Calculations on the (100) face of Cs5Sr2Sb3 (I4/mmm, No. 139) (8.8 Å film) with PBEsol yield a vacuum work function of 2.1 eV. Calculations on a 2D sheet of NbSeTe (P-3m1, No. 164) (1 layer) with PBE+rVV10L (remark: doubtful) yield a vacuum work function of 5.3 eV.